First-principles data

| crystal | space group | system | theory | valence band maximum below the vacuum level [eV] |
|---|---|---|---|---|
| Cd1 Se2 Zn1 | R3m | (112̄0) slab, d_slab = 8.4 Å | DFT (LDA) | 5.84 |